With TM, we obtain for Cu substituting for Mg in Mg3RhPd2Ga3 [P-62m] (1 in 9) a density of states within about 0.4 eV of the Fermi energy of 0.422 states/eV per atom.

With PBEsol, we obtain for MgHf5Ir6 [Immm, No. 71] (remark: without LO-TO splitting) a highest phonon wavenumber at q = 0 (without LO–TO splitting) of 311 cm-1.

Calculations on a zircon-type holmium orthoarsenate(110) slab (film thickness 7.5 Å) with PBEsol yield a largest local spin magnetic moment μ_spin of 3.879 Bohr magnetons.

Calculations on a neutral lead-on-selenium antisite defect (site 6 of 6) in MgPb3Sn2Se6 [P3m1, No. 156] (vs. pure elements, 36 atoms/cell) with HSE06 (remark: doubtful: it includes the strain energy of another functional's geometry) yield a formation enthalpy of 3.6 eV.

Calculations on a LaAu2ZnAl2(11-20) slab [P-3m1, No. 164] (film thickness 4.4 Å) with WC yield an electron work function of 3.8 eV.

Calculations on WCo2Al [P4/mmm, No. 123] with HSE06 yield a density of states within about 0.4 eV of the Fermi energy of 0.226 states/eV per atom.

With WC, we obtain for an ordered Ba2As0.5P0.5(101) slab [P4/mmm, No. 123] (film thickness 17.6 Å) (remark: doubtful: it includes the strain energy of another functional's geometry) a surface energy of 0.4 J/m^2.

Calculations on a copper-on-rhodium substitution in RhZn2Ga [P4/mmm, No. 123] (sublattice concentration 1/8) with PBEsol yield a density of states within about 0.4 eV of the Fermi energy of 0.352 states/eV per atom.

With HSE06, we obtain for a neutral missing phosphorus atom (site 1 of 6) in GaB2P3 [Cm, No. 8] (24-atom supercell) a total spin moment per cell of 1 Bohr magnetons and a largest local spin magnetic moment μ_spin of 0.308 Bohr magnetons.

Calculations on Na2LiTeF [P4/mmm, No. 123] with HSE06 yield a calculated energy band gap of 3.3 eV.

Calculations on a bismuth-on-niobium substitution in potassium niobium oxide [Pm, No. 6] (sublattice concentration 1/6) with HSE06 (remark: doubtful: the cell isn't fully relaxed) yield a calculated largest gap near EF of 2.977 eV and a calculated occupied-unoccupied gap of 2.977 eV.

Calculations on an antimony-on-aluminum substitution (next to 3 C) in Al8C3N4 [R-3m, No. 166] (sublattice concentration 1/24) with r2SCAN yield an energy of substitution of 4.2 eV.

With r²SCAN+SOC, we obtain for a strontium-on-lanthanum substitution in LaYIn6 [P4/mmm, No. 123] (sublattice concentration 1/4) a density of states within about 0.4 eV of the Fermi energy of 0.439 states/eV per atom.

With r²SCAN+SOC, we obtain for the (010) surface of LaPd2Sn2 [C2/m] (6.8 Å film) a calculated energy band gap of 0.0 eV.

Calculations on CrAu8 [I4/mmm] with r2SCAN yield an enthalpy of formation of 0.0 eV/atom.

Calculations on an ordered In0.2Ga0.8Sb(100) slab [Imm2, No. 44] (film thickness 4.4 Å) with HLE16 yield a calculated minimum direct band gap of 1.795 eV.

Calculations on Sn3Ge3Si [Cm, No. 8] with HSE06 yield a calculated occupied-unoccupied gap of 0.055 eV.

Calculations on a La6RhCo2(10-10) slab [P-31m, No. 162] (film thickness 12.1 Å) with HSE06 yield a density of states within about 0.2 eV of the Fermi energy of 0.870 states/eV per atom.

With r2SCAN, we obtain for a PdNi2Al3(101) slab [P4/mmm, No. 123] (film thickness 5.5 Å) a surface energy of 2.1 J/m^2.

Calculations on a neutral missing selenium atom (site 3 of 3) in a sheet of Hf2Pt2S3Se5 (36-atom supercell) with HSE06 (remark: doubtful) yield a valence band maximum below the vacuum level of 6.1 eV.

With r²SCAN+D3(BJ), we obtain for CaMg5Y4 [P4/mmm] a density of states within about 0.2 eV of the Fermi energy of 0.981 states/eV per atom.

Calculations on an ordered ZrIn0.5Al0.5(100) slab [I-4m2, No. 119] (film thickness 8.3 Å) with BLYP (remark: doubtful: it includes the strain energy of another functional's geometry) yield a surface energy of 1.1 J/m^2.

With rVV10, we obtain for an ultrathin sheet of ZrPt2Se5Te [Cm, No. 8] (2 ML) a calculated minimum direct band gap of 0.597 eV.

Calculations on a titanium orthosilicate(001) slab [P21/c, No. 14] (film thickness 9.5 Å) with optPBE-vdW yield a calculated energy band gap of 2.1 eV.